Nb_In in free-standing monolayer InSe was studied in rev-vdW-DF2 (remark: such values missed their lab check), where its transition level ε(+2/+1) measured from the VBM equals -0.20 eV, its transition level ε(+2/+1) measured down from the CBM equals 1.67 eV, its ε(+2/+1) − E_vac equals -6.36 eV, its transition level ε(+1/0) measured from the VBM equals 0.64 eV, its donor ionization energy (+1/0) equals 0.83 eV and its ε(+1/0) − E_vac equals -5.52 eV.
Within HSE06 hybrid DFT, Fe_Ta in ferroelectric LiTaO3 (R3c, No. 161) (remark: less sure for a partly filled d or f shell; the carriers may be the host's own; a charge may not be stable; the host's gap is unsure; this method missed its lab check) is found to have a transition level ε(+4/+3) measured from the VBM of 0.66 eV, a transition level ε(+4/+3) measured down from the CBM of 4.77 eV, a transition level ε(+3/0) measured from the VBM of 1.26 eV and a transition level ε(+3/0) measured down from the CBM of 4.16 eV.
In_La in cubic La2O3 (site 8a, first coordination shell 6 × O, average site–O distance 2.45 Å) was studied in HSE06 hybrid DFT (remark: r2SCAN misplaces the host's 4f levels; the carriers may be the host's own; a charge may not be stable; the host's gap may be too narrow), where its transition level ε(+2/0) measured from the VBM equals 0.72 eV and its transition level ε(+2/0) measured down from the CBM equals 4.22 eV.
Within r²SCAN+rVV10 with HSE06 band edges, Ir_Ge in cristobalite-like GeSe2 (I-42d, No. 122) (remark: spin-orbit coupling matters here, and is left out; less sure for a partly filled d or f shell; a charge may not be stable) is found to have a transition level ε(-1/-2) measured from the VBM of 1.83 eV, a transition level ε(-1/-2) measured down from the CBM of 0.54 eV, a transition level ε(-2/-3) measured from the VBM of 1.98 eV and a transition level ε(-2/-3) measured down from the CBM of 0.40 eV.